Computed values

DFT (r2SCAN) gives Ti4SrBa3O12 (space group No. 107) a cell volume per atom of 13 A^3/atom. DFT (r2SCAN) predicts that Sn2Zn3O7 (space group No. 36) has a cell volume per atom of 11 A^3/atom.